{"formula": "In3AsP2", "sg": "Cc, No. 9", "case": "O_P, 4a position with (x, y, z) = (0.38, 0.42, 0.13)", "xc": "r2SCAN+rVV10 with HSE06 band edges", "unpaired electrons (charge +1)": 0.00, "unpaired electrons (charge 0)": 1}
{"formula": "diamond-cubic Ge", "case": "Sb_Ge–Sb_Ge center", "xc": "DFT-HSE06", "transition level above valence band (+2/0) [eV]": 0.64, "transition level below conduction band (+2/0) [eV]": 0.11}
{"formula": "bixbyite In2O3", "sg": "Ia-3", "case": "B on O's site", "xc": "DFT-HSE06", "remark": "further charges may be stable", "transition level above valence band (+3/+2) [eV]": 2.37, "transition level below conduction band (+3/+2) [eV]": 0.23, "transition level above valence band (+2/+1) [eV]": 2.50, "transition level below conduction band (+2/+1) [eV]": 0.10, "transition level above valence band (+1/0) [eV]": 2.57, "transition level below conduction band (+1/0) [eV]": 0.03}
{"formula": "Ru2HfSi", "sg": "Fm-3m", "case": "(100) surface, ending in half a plane of Ru over HfSi", "xc": "DFT-r2SCAN", "outer atoms move out from slab middle (Ru) [Å]": -0.26}
{"formula": "wurtzite ZnO", "sg": "P6_3mc, No. 186", "case": "Li_Zn–Na_Zn center", "xc": "DFT-HSE06", "remark": "Li_Zn probably holds its hole too weakly here; a level of Na_Zn may be missing", "binding energy (positive if they attract) (Fermi level at mid-gap) [eV]": -0.53, "binding energy (positive if they attract) (Fermi level at the conduction band's bottom) [eV]": -0.53}
{"formula": "Zn2Ti3O8", "sg": "P4332", "case": "Li on Zn's site", "xc": "r2SCAN with HSE06 band edges", "unpaired electrons (charge +2)": 1, "unpaired electrons (charge +1)": 0.00, "unpaired electrons (charge -1)": 0.00}
{"formula": "Bi(TeO3)I (110)", "sg": "P2_1/c, No. 14", "case": "O-terminated, with O (out of TeO2), Te, TeO (out of TeO2) and O beneath, from the bulk band edges", "xc": "DFT-HSE06", "electron affinity [eV]": 3.02}
{"formula": "BiN2F3 (001)", "sg": "P2_1/m, No. 11", "case": "N-terminated, with N beneath", "xc": "r2SCAN+rVV10", "cleavage energy [meV/Å²]": 12.3, "tensile surface stress averaged over directions [N/m]": 0.0}
{"formula": "corundum (Al2O3)", "case": "C_Al–O_i center", "xc": "DFT-r2SCAN", "metastable transition level above valence band (+1/0) [eV]": 1.92, "metastable transition level above valence band (0/-1) [eV]": 2.27, "metastable transition level above valence band (-1/-2) [eV]": 5.11, "metastable transition level above valence band (-2/-3) [eV]": 4.14, "metastable transition level above valence band (-3/-4) [eV]": 6.73}
{"formula": "Sr(H2SO4)(HSO4)2", "sg": "P-1", "xc": "r2SCAN+rVV10", "calculated band gap [eV]": 6.78}
{"formula": "4H-SiC", "sg": "P63mc", "case": "Mg on Si's site next to P on Si's site", "xc": "DFT-HSE06", "transition level above valence band (+1/0) [eV]": 0.30, "transition level below conduction band (+1/0) [eV]": 2.84, "transition level above valence band (0/-1) [eV]": 0.79, "transition level below conduction band (0/-1) [eV]": 2.35}
{"formula": "Sr4Bi2O9", "sg": "P21/c", "case": "interstitial O, in equilibrium with the phases into which the crystal would decompose", "xc": "r2SCAN with HSE06 band edges", "remark": "further charges may be stable", "formation energy with Fermi level at valence band top (charge +1) [eV]": 0.60, "formation energy with Fermi level at valence band top (charge 0) [eV]": 1.71, "formation energy with Fermi level at valence band top (charge -1) [eV]": 4.19, "formation energy with Fermi level at valence band top (charge -2) [eV]": 6.39}
{"formula": "Pr-Ga compound Pr9Ga4", "sg": "I4/m, No. 87", "case": "(110) face, Pr-terminated, with Ga beneath", "xc": "DFT-r2SCAN", "surface energy [J/m²]": 1.03}
{"formula": "CuAlS0.5Se1.5", "sg": "I-42d", "case": "random alloy", "xc": "DFT-r2SCAN", "volume [Å³ per atom]": 20.8}
{"formula": "ordered AgGaTe1.5S0.5 (11-1)", "sg": "C2, No. 5", "case": "AgTe-terminated, with Ga beneath, from the bulk band edges", "xc": "r2SCAN+rVV10", "electron affinity [eV]": 4.40}
{"formula": "ThTe2I2 (11-2)", "sg": "C2/m, No. 12", "case": "TeI-terminated, with Th beneath", "xc": "r2SCAN+rVV10", "tensile surface stress averaged over directions [N/m]": 0.1}
{"formula": "yttrium copper sulfide YCuS2", "sg": "Pnma, No. 62", "case": "Zr_Y", "xc": "r2SCAN with HSE06 band edges", "zero phonon line (hole capture at charge 0) [eV]": 1.86, "relaxation energy (hole capture at charge 0) [eV]": 0.26, "mean phonon energy (hole capture at charge 0) [meV]": 33, "lower bound on the Huang Rhys factor (hole capture at charge 0)": 7.8, "classical barrier to nonradiative capture (hole capture at charge 0) [eV]": 2.46, "emission peak if radiative (hole capture at charge 0) [eV]": 1.60}
{"formula": "silver aluminum oxide AgAlO2", "sg": "Pna2_1, No. 33", "case": "(110) face, Ag-terminated, with Ag and O beneath, from the bulk band edges", "xc": "DFT-HSE06", "electron affinity [eV]": 3.85}
{"formula": "CuAuSe4", "sg": "P21/m", "case": "O on Se's site, site 4f at 0.1 0.5 0.31, in the growth that favours it most", "xc": "r2SCAN with HSE06 band edges", "formation energy with Fermi level at valence band top (charge 0) [eV]": 1.23, "formation energy with Fermi level at valence band top (charge -1) [eV]": 2.08, "formation energy with Fermi level at valence band top (charge -2) [eV]": 3.06}
{"formula": "ordered CuGaTe0.5S1.5", "sg": "C2, No. 5", "xc": "r2SCAN with HSE06 band edges", "p type limit above valence band [eV]": -0.09, "n type limit below conduction band [eV]": 0.61}
{"formula": "Pd5InP", "sg": "P4/mmm", "case": "(100) surface, ending in half a plane of Pd2In over Pd3P", "xc": "DFT-r2SCAN", "surface energy [J/m²]": 1.50}
{"formula": "K2NiF4-type Ca2SiO4", "sg": "I4/mmm, No. 139", "case": "Cl_O, Wyck. 4e, frac. coords [0, 0, 0.16]", "xc": "r2SCAN with HSE06 band edges", "transition level above valence band (+1/0) [eV]": 6.09, "transition level below conduction band (+1/0) [eV]": 0.04}
{"formula": "CuTiPSe5", "sg": "P-1, No. 2", "case": "Cu_Ti, Wyckoff site 2i, x = 0.23, y = 0.5, z = 0.5", "xc": "r2SCAN+rVV10 with HSE06 band edges", "remark": "further charges may be stable", "unpaired electrons (charge -2)": 1}
{"formula": "tilasite (CaMg(AsO4)F)", "case": "(11-1) face, F-terminated, with Mg beneath, from the bulk band edges", "xc": "DFT-HSE06", "electron affinity [eV]": 1.87}